cesium silver indium chloride double perovskite in Fm-3m / PET-OMAD-S (machine-learned potential) / compression modulus 32 GPa
WMoGe2Si2 in C2/m / DFT (PBEsol) / calculated electronic band gap 0.0 eV
TiVS4 in P2/m / PBE+D3(BJ) / average spacing between adjacent layers 5.538 Å
SnGeSi2O8 in P1 / DFT (PBE) / average nearest-neighbor distance around Ge (CN = 4) 1.773 Å
gamma-TiCu in P4/nmm, (001) surface, 5.9 Å film / DFT (PBE) / average distance from each atom to its closest neighbor 2.589 Å / film thickness measured between the outermost atomic centers 4.116 Å / separation of the closest pair of atoms 2.556 Å
IGZO in R3m / PBE0 / calculated largest energy gap near the Fermi level 3.687 eV / calculated occupied-unoccupied gap 3.687 eV [measured: InGaZnO4 (R-3m): band gap 3.5 eV (single crystal)]
zinc metasilicate in C2/m, (100) face, film 17.6 angstroms in thickness / DFT (PBEsol) / calculated electronic band gap 1.5 eV
Al4Se3S in Cm, neutral S interstitial, 32-atom cell / r2SCAN+D3(BJ) / calculated largest energy gap near the Fermi level 1.641 eV / calculated occupied-unoccupied gap 1.641 eV
LiPt2 in Fd-3m, magnesium atom occupying a lithium lattice site, on 1 of 8 sublattice sites / MACE-MPA-0 (machine-learned potential) / energy of substitution -0.5 eV
In2Hf2O7 in C2/m, (010) face, film 9.0 angstroms in thickness / DFT (PBE) (remark: doubtful: it includes the strain energy of another functional's geometry) / E_surf 0.9 J/m²
orthorhombic magnesium germanium nitride in Pna2_1, carbon atom occupying a nitrogen lattice site (site 2 of 2), dopant: C, 6.25% / DFT (PBEsol) / net magnetic moment of the simulation cell (spin only) 1 μ_B / max. atomic spin moment m_s 0.538 μ_B
WVO4 in Cmmm, (010) face, film 3.4 angstroms in thickness / WC / work function Φ 4.9 eV